Simulation summary

Calculations on KCsGeF6 (C2) with r2SCAN meta-GGA yield a computed energy gap of 6.83 eV.